First-principles data

Na₂SnTeO₆ (#182) was studied in r2SCAN+rVV10, where its atomisation energy per atom equals 4.26 eV/atom.
Within r2SCAN+rVV10, NaTaTe2 (P21/m) is found to have an atomisation energy per atom of 4.26 eV/atom and a DOS at E_F of 0.221 per eV per atom.